{"formula": "LiTaO3", "sg": "R3c", "case": "LiNbO3-type structure, in biaxial tension in (0001), equal strains in the plane, free along its normal", "xc": "r²SCAN", "lowest vibrational frequency of a small supercell biaxially strained by 4% (rigid translations removed, imaginary shown as negative) [THz]": 3.53, "lowest vibrational frequency of a small supercell biaxially strained by 6% (rigid translations removed, imaginary shown as negative) [THz]": 2.92}